Calculated properties

Q: What does r2SCAN meta-GGA give for Fe5B2 [Cmmm, No. 65]?
A: The mean atomic volume is 9.7 Å³ per atom.

Task: estimate the r2SCAN meta-GGA result for YVB4 [Pbam, No. 55].
Answer: mean atomic volume 10.0 Å³ per atom